r²SCAN+rVV10 gives the band of the antisymmetric C-H stretch of CH3 bonded to Si (2 modes per cell) at the reacting site after the step SiH3CH3(g) → SiH2CH3* + H* (at the two atoms of one dimer (bare Si and bare Si)) on clean, 2×1-reconstructed (001) face of silicon (slab model with a cell area of 2.4 nm²) (remark: the product may have lower forms) a harmonic wavenumber of the lowest mode in the band of 3102 cm^-1 and a highest harmonic frequency in the band of 3111 cm^-1.
r²SCAN+rVV10 predicts that cation-codoped polar orthorhombic ZrO₂ containing Y (12.5% of cation sites) and Nb (12.5% of cation sites) (cell and ions relaxed to zero stress, single Zr₂₄Y₄Nb₄O₆₄ SQS cell) (remark: not checked against measurements) has an a of 5.283 Å, a unit-cell dimension along the b axis of 5.075 Å and a c-axis lattice constant of 5.102 Å.
r2SCAN gives an H atom (of a hydroxyl; nearest O at 0.973 and 2.42 Å; its O has Zn at 2.21 Å (which has 4 O), In at 2.26 Å (6 O), In at 2.43 Å (6 O)) at interstitial H (charge +1; as a hydroxyl; nearest metals Zn at 2.6 Å, In at 2.6 Å, In at 2.7 Å, Ga at 3.3 Å and Ga at 3.6 Å) in low-density a-InGaZnO₄ model with ρ = 4.75 g·cm⁻³ (remark: such values missed their lab check, which had only other elements; a learned potential made the glass; includes a lasting rearrangement of the glass) a ²H quadrupole coupling constant C_Q of 0.283 MHz and an asymmetry parameter of the nuclear quadrupole interaction of 0.02.
r²SCAN+rVV10 gives OH on α-cristobalite SiO₂(101) with 4.9 single silanols per nm² (adsorbed as the whole molecule, 0.61 per square nanometre) a surface deformation energy of 0.22 eV, an adsorbate strain energy (distortion/interaction analysis) of 0.01 eV, an adsorbate-slab interaction energy, excluding deformation energies of -0.81 eV, an Ec^nl contribution to E_ads of -0.07 eV, a ΔZPE of adsorption of 0.09 eV and a maximum harmonic frequency of the adsorbate of 3302 cm^-1.
HISS gives N_O in amorphous Ga-Zn oxide (Ga:Zn = 5:1) (O site, d(Ga–O) = 1.83, 1.84, 1.92 Å in the defect-free cell) (remark: a learned potential made the glass; not checked against measurements, and a related check on crystals missed; one site in one model) a trap depth Ec − Et (+1/-1) of 2.50 eV and a trap level Et − Ev (+1/-1) of 1.82 eV.
RPBE on r²SCAN geometries gives interstitial B at the I2 stacking fault on (0001) in Zr in P63/mmc (remark: not checked against measurements) a segregation energy for the most stable site in the planar fault, with negative values meaning binding of -0.200 eV.
r²SCAN+rVV10 gives an m-ZrO₂ (011) slab in vacuum (P21/c, 8 cation layers) (38 Å² surface cell, 1 × (one O swapped for 2 Cl) on each of the top and bottom faces) (remark: not checked against measurements) an expansion (+) or contraction (−) of the 1–2 cation layer spacing relative to bulk (numbering starts at the outermost layer, both faces averaged) of -4.2 %, an expansion (+) or contraction (−) of the 2–3 cation layer spacing relative to bulk (numbering starts at the outermost layer, both faces averaged) of 0.8 %, an expansion (+) or contraction (−) of the 3–4 cation layer spacing relative to bulk (numbering starts at the outermost layer, both faces averaged) of -0.2 % and an expansion (+) or contraction (−) of the 4–5 cation layer spacing relative to bulk (numbering starts at the outermost layer, both faces averaged) of 0.8 %.
DD-RSH-CAM predicts that a substitutional Re impurity at the Si site in alpha-Si₃N₄ (at the 6c position, 4 × N at ⟨d⟩ = 1.74 Å) has a nearest-neighbour Re–N distance, charge state +3 of 1.79 Å, a rhenium displacement from the lattice site in the +3 charge state of 0.08 Å, a nearest-neighbour Re–N distance, charge state +2 of 1.83 Å, a rhenium displacement from the lattice site in the +2 charge state of 0.15 Å, a nearest-neighbour Re–N distance, charge state +1 of 1.86 Å and a rhenium displacement from the lattice site in the +1 charge state of 0.23 Å.
r2SCAN gives beta-Ga₂O₃ (C2/m) containing 1.6×10²¹ scandium atoms per cubic centimeter in place of 4.17% of its gallium atoms (neutral dopant in a periodic supercell, site coordinated by 6 O, undoped r2SCAN lattice parameters, Cs site symmetry, without SOC) (remark: not checked against measurements) an electron–dopant scattering potential (rms matrix element × cell volume) for states 0.67 Å⁻¹ apart and 1.21 eV from the band edge of 44 eV Å³.
BEEF-vdW on rev-vdW-DF2 geometries gives an ordered monolayer of the amine C12H27N (R-NH2 → RNH2*, R = dodecyl) on adsorbate-free Ru(0001) surface (5.29 molecules/nm², 1 per cell) (remark: this kind of calculation missed its lab check; such changes were mostly too negative) a ΔWF upon coating of -3.12 eV.
HSE06+D3(BJ)//r²SCAN+rVV10 predicts that a 2-atom Al cluster on bare MgO(100) (lowest form found, unreacted with the surface) (remark: the same calculation in r2SCAN+rVV10 missed its lab check) has an energy gain per atom on clustering of isolated adatoms (positive if clustering is favourable) of 0.66 eV, a single-atom removal energy, referenced to an isolated adatom on the surface of 1.31 eV and a binding energy per atom relative to free atoms (positive = bound) of 2.17 eV.
r²SCAN on HSE06 geometries gives W on Si's site in 4H-SiC in P63mc (4H polytype, charge 0, spin 1, on the quasi-cubic site of Si, about C3v symmetry, nucleus: Si with 4 C at 1.87 to 1.89 Å, 3.13 Å from the atom with the most spin, mean of 6 alike) a Voronoi spin population of the atom of 0.023 electrons.
PBEsol predicts that anatase-phase TiO₂ (fully strained epitaxial (001) film on SrRuO₃, P41212 phase) (remark: not checked against measurements) has a frequency of the lowest optical mode at Γ in the 24-atom cell without LO-TO splitting of 58 cm^-1 and a highest long-wavelength optical phonon frequency (24-atom cell, no longitudinal-transverse splitting) of 756 cm^-1.
rev-vdW-DF2 predicts that the reaction CH* → C* + H* on Si-terminated C49-TiSi2(021) (axes a < c < b) has a transition-state C–H bond length for the bond being broken of 1.61 Å, a ν_imag of the transition state (magnitude, slab frozen) of 1209 cm^-1, a net Bader charge of the adsorbate at the transition state of -2.15 e and a ZPE(TS) − ZPE(reactant state) of -0.15 eV.
r²SCAN on r²SCAN+rVV10 geometries predicts that the adsorbed product of the step S-H* + HfCl4 → S-HfCl3* + HCl on zinc-blende ZnS(110), with one H2S for each top Zn, a third of them split into SH and H (at a coverage of 0.82/nm²) (remark: the surface is metastable, as it has a lower form; the product may have lower forms) has an adsorbate-induced VL shift vs. the surface before adsorption of 0.69 eV.
ωB97M-V//ωB97X-D3(BJ) predicts that the gas-phase dissociation CrO2Br → CrO2 + Br (remark: not checked against measurements) has a bond dissociation energy (BDE) at 0 K of 2.76 eV.
transition-state theory on r²SCAN+rVV10 predicts that the reaction TiBr4 → TiBr3* + Br* on Cu(111) (clean surface) (at a gas pressure of 10 Pa, in a 0.88 nm² simulation cell) (remark: this method missed its lab check on sticking probabilities; a lower path may exist; a structure isn't fully relaxed) has an Arrhenius activation energy Ea with the adsorbed state as initial state, T = 250 °C of 0.13 eV, a log10 of the attempt frequency for reaction from the adsorbed state in s⁻¹ at 250 °C of 12.6, a base-10 logarithm of the unimolecular rate constant from the adsorbed state in s⁻¹ at 250 °C of 11.4, a log10 of the reverse rate constant in s⁻¹ at 250 °C of 10.7 and a lg(rf / s⁻¹) per site, reverse reaction excluded, T = 250 °C of 4.1.
rev-vdW-DF2//r²SCAN+rVV10 predicts that the etch step HBr(g) → Br (on 1 Ti) + H (on 1 O) (HBr splitting its H-Br bond, starting over Ti and O) on bare (110) surface of rutile TiO₂ (in-plane supercell area: 1.15 nm2) (remark: not checked against measurements; sensitive to the slab's thickness) has an energy of reaction, separated reactants to product of -1.38 eV.
PBE0-D3(BJ)/SMD//B3LYP-D4 predicts that aqueous germanium–germanium bond oxidation in the GeHF₂–GeH₃ cluster model of Ge with peracetic acid as the oxidant (3 additional explicit water molecules, 1 M etchant, stepwise oxidation) (remark: this method missed its lab check; the change with temperature is unreliable; ωB97M-V's barriers for Ge and SiGe are far above those from measured etch rates) has a per-bond log10 TST rate (rate in s⁻¹) for 1 M etchant at T = 80 °C of -3.1.
HSE06 ΔSCF on r²SCAN+rVV10 geometries predicts that a C atom (in C3H7O; bonded to 3 H and C; C-C 1.54 Å) of reacted iPrOH (split into C3H7O (on Al) and H (on N)) on bare AlN(10-10) (coverage 1.08 per nm²) (remark: its lab check passed, but had no case like this; other products may be lower) has an EB(C 1s) (adsorbate-free surface E_vac = 0, calibrated to one experimental line) of 289.62 eV.
r²SCAN+rVV10 with spin–orbit coupling predicts that Te-site N in free-standing GaTe single layer (remark: such values missed their lab check) has a trap level Et − Ev (+1/0) of -0.24 eV, a trap depth Ec − Et (+1/0) of 1.95 eV, a position of the +1/0 defect transition level relative to E_vac of -5.65 eV, a trap level Et − Ev (0/-1) of 0.64 eV, a trap depth Ec − Et (0/-1) of 1.07 eV and a position of the 0/-1 defect transition level relative to E_vac of -4.77 eV.
HSE06 on r²SCAN geometries gives an O atom (bonded to 2 In and 1 Ga; 3.16 Å from the defect) at an O vacancy (charge 0; the missing O was bonded to 1 In, 1 Ga and 1 Zn; nearest metals Ga at 1.5 Å, In at 1.7 Å, Zn at 2.0 Å, Ga at 3.1 Å and Zn at 3.5 Å) in amorphous In-Ga-Zn oxide (In:Ga:Zn = 2:1:1) (remark: such values missed their lab check; a learned potential made the glass) an oxygen-17 quadrupolar coupling C_Q of 4.80 MHz.
r²SCAN-D4//ωB97X-D3(BJ) predicts that the gas-phase ion-pair formation e⁻ + FeCpH(CO) → FeCpH⁻ + CO⁺ + e⁻ (remark: not checked against measurements) has a thermodynamic threshold energy at 0 K of 14.59 eV.
PBE0-D3(BJ)//ωB97X-D3(BJ) predicts that the gas-phase ion-pair formation e⁻ + OsMe3 → OsMe2⁺ + CH3⁻ + e⁻ (remark: not checked against measurements) has a thermodynamic threshold energy at 0 K of 10.15 eV.
PBE0-D3(BJ)//ωB97X-D3(BJ) gives the capture of a free electron by vapor-phase YCl₃(CO) with dissociation to YCl₃⁻ + CO (remark: not checked against measurements) a thermodynamic threshold energy at 0 K of -0.92 eV.
transition-state theory on r²SCAN+rVV10 predicts that one N2 molecule in a-SiO₂ with OH:Si = 1:6 (Si₃₆O₇₅H₆ cell) (diffusion bottleneck in one simulation cell, ring of 7 Si + 7 O, center 2.06 Å from the nearest unperturbed host atom, closest contact d(N–H) = 2.26 Å) (remark: not checked against measurements; the glass is a bond-switching model; uncertain by an order of magnitude or more; a real film may be far more permeable) has a log10 P at 25 °C for that cell (dilute-gas permeability P in mol/(m·s·Pa)) of -40.5, a log10 P at 200 °C for that cell (dilute-gas permeability P in mol/(m·s·Pa)) of -31.3 and a log10 P at 400 °C for that cell (dilute-gas permeability P in mol/(m·s·Pa)) of -26.5.
DD-RSH-CAM predicts that a N interstitial in zinc-blende InAs in #216 (remark: a lower state may be missing; unreliable, as a larger cell changes the relaxation energy greatly; this method missed its lab check on levels) has a lattice reorganization energy λ (h⁺ capture, initial q = 0) of 0.31 eV and an avg. phonon energy (h⁺ capture at q = 0) of 23 meV.
ωB97M-V//PBE0-D3(BJ) predicts that the gas-phase reaction Fe(CO)4(PEt3) → Fe(CO)4 + PEt3 (remark: this method missed its lab check; unsure, as CCSD(T) disagrees; a ground state's spin is unsure) has an enthalpy of bond dissociation at 298 K of 194.8 kJ/mol, a Gibbs energy change on reaction at 298 K and 1 bar of 127 kJ/mol, a Gibbs energy change on reaction at 500 K and 1 bar of 81 kJ/mol and a Gibbs energy change on reaction at 700 K and 1 bar of 35 kJ/mol.
RPBE gives Ru substituting for Al at the Σ7 (321)[1̄11] symmetric tilt grain boundary in CsCl-type RuAl (1.00 nm² per antisite atom) (remark: not checked against measurements) a Rice-Wang change in work of separation per antisite atom, with the antisite atom left at its as-cleaved site (negative = embrittling) of 0.37 eV.
RPBE//rev-vdW-DF2 gives the elementary step CH₂CHCHCH₂* → CH₂CHCHCH* + H* at the N/Ti-terminated (100) surface of TiN an activation barrier relative to the adsorbed reactant of 1.95 eV and an ETS relative to the gas-phase reactant of 1.88 eV.
LC-ωPBE-D3(BJ)/SMD//B3LYP-D4 predicts that the aqueous cleavage of the Si-N bond of Si(NHSiH3)2(OH)-NHSiH3 (a cluster model of silicon nitride) by HF (3 further explicit waters, etchant at 1 mol/L, associative path) (remark: this method missed its lab check) has a Gibbs energy change ΔG for forming the prereaction complex from the separated reactants at 25 °C of 29.0 kJ/mol, a ΔG of TS1 for Si-F bond formation at 25 °C with respect to the separate reactants of 49.1 kJ/mol, a free-energy difference at 25 °C (first intermediate, an adduct, minus separated reactants) of -1.6 kJ/mol, a relative Gibbs energy of the adduct INT2 (25 °C, separated reactants as zero) of 1.0 kJ/mol, a free energy of the second transition state (Si–N bond breaking) relative to the isolated reactants at 25 °C of 13.3 kJ/mol and a G(product complex) − G(separated reactants) at 25 °C of -18.6 kJ/mol.
HSE06-D3(BJ)//r²SCAN+rVV10 gives the reaction [C6H6N]* + Hf(MeCp)2Me2 → Me* + [C6H6N]Hf(MeCp)2Me (Hf(MeCp)2Me2 = dimethylbis(methylcyclopentadienyl)hafnium) at a full inhibitor layer of aniline (bound by aniline + OH* → C6H6N* + H2O; 4.2 per nm²), less one molecule per cell, on a-HfO₂ slab with 6.7 surface OH per nm² (1.19 nm² periodic slab model) (remark: not checked against measurements; from a constrained structure, not a true saddle; one patch of a glass that a learned potential made) a transition-state energy referenced to the reactants at infinite separation of 0.95 eV and an activation barrier from the adsorbed state of 1.86 eV.